Calculated properties

crystal & system & method & remark & surface-modification-induced change in vacuum level relative to the electrostatic potential at the slab center [eV] \\
\hline
Cl-substituted a-HfO2 (initially bare, 7.5 O nm⁻² replaced, 2 Cl for each) & surface area of 1.20 nm² per cell & rev-vdW-DF2//r²SCAN+rVV10 & a rebuilt layer, which a real surface needn't reach; one patch of a glass that a learned potential made; the slab may be too thin & 1.92 \\
rearranged fluorinated (-111)-oriented monoclinic ZrO2 surface with F, after adsorption of 3.0 × 10¹⁴ HF molecules/cm² & surface area of 1.33 nm² per cell & HSE06//r²SCAN+rVV10 & a rebuilt layer, which a real surface needn't reach & -0.07 \\
otherwise clean, siloxane-terminated (0001) surface of α-quartz SiO2 at an adsorbed HCl coverage of 7.0 nm⁻² & surface area of 1.44 nm² per cell & RPBE//r²SCAN+rVV10 & a rebuilt layer, which a real surface needn't reach & -0.46 \\
HCl-adsorbed Si(100) (θ = 5.1 HCl/nm², clean starting surface: p(2×2), buckled dimers) & surface area of 1.18 nm² per cell & r²SCAN+rVV10 & a rebuilt layer, which a real surface needn't reach; this method missed its lab check on level shifts & 0.45 \\
a rearranged form of amorphous Al2O3 with F, after adsorbing 0.9 HF per nm² & 1.11 nm² cell & HSE06//r²SCAN+rVV10 & a rebuilt layer, which a real surface needn't reach; one patch of a glass that a learned potential made & 0.04 \\
fluorinated wurtzite-phase ZnO(0001) precovered with 5.6 F atoms/nm² in bridging positions, where 1.8 O atoms/nm² have each been exchanged for 2 more F atoms & surface area of 1.08 nm² per cell & r²SCAN+rVV10 & a rebuilt layer, which a real surface needn't reach; the polar slab has an unscreened field & 0.35 \\
(111) surface of cubic bixbyite Y2O3, initially clean, following adsorption of 4.6 HCl nm⁻² & surface area of 1.94 nm² per cell & RPBE//r²SCAN+rVV10 & a rebuilt layer, which a real surface needn't reach & 0.80 \\
β-Si3N4(0001) (initially 6.0 F/nm² + 6.0 NH/nm²) after 0.7 (N → 3 F) exchanges per nm² & surface area of 1.50 nm² per cell & HSE06//r²SCAN+rVV10 & a rebuilt layer, which a real surface needn't reach & 0.22 \\
fluorinated bixbyite In2O3(111) with a bridging F density of 3.4 nm⁻², after 2-for-1 replacement of 3.4 O nm⁻² by F & surface area of 1.78 nm² per cell & r²SCAN+rVV10 & a rebuilt layer, which a real surface needn't reach & 0.30 \\
initially bare Si0.5Ge0.5(100), with buckled dimers (p(2×2)), after adsorbing 9.8 F per nm² & surface area of 1.23 nm² per cell & rev-vdW-DF2//r²SCAN+rVV10 & a rebuilt layer, which a real surface needn't reach; one random arrangement of the alloy; r2SCAN+rVV10 missed its lab check on level shifts & 0.96 \\
rearranged OH-bearing amorphous InGaZnO4 slab with 0.9 F atoms per nm² in place of OH & surface area of 1.16 nm² per cell & r²SCAN+rVV10 & one patch of a glass that a learned potential made & 0.07 \\
rutile-type TiO2(110) slab with 3.5 HF per nm² adsorbed on its originally bare surface & surface area of 1.15 nm² per cell & HSE06//r²SCAN+rVV10 & a rebuilt layer, which a real surface needn't reach; sensitive to the slab's thickness & 0.06 \\